Simulation summary

Calculations on Zn on Al's site next to Zn on Al's site in wurtzite AlN (P63mc) (charge 0, spin 1, about Cs symmetry, nucleus: Al with 4 N at 1.87 to 1.90 Å, 4.38 Å from the atom with the most spin, mean of 2 alike) with hybrid DFT (HSE06) (remark: sensitive to the k-mesh; the isotropic part lacks core polarization) yield an isotropic ²⁷Al hyperfine coupling a of -12.3 MHz and an axial ²⁷Al hyperfine coupling b (A∥ = a + 2b) of 0.56 MHz.

Calculations on the Si–N complex (Si_Al–N_O) in α-aluminium oxide (charge -1, spin 1/2, about C1 symmetry, nucleus: Al with 5 O at 1.87 to 2.01 Å and 1 N at 1.92 Å, 3.25 Å from the atom with the most spin) with r2SCAN on HSE06 geometries (remark: this charge is never the stable one; the isotropic part lacks core polarization) yield an isotropic ²⁷Al hyperfine coupling a of 20.6 MHz and an axial ²⁷Al hyperfine coupling b (A∥ = a + 2b) of 0.97 MHz.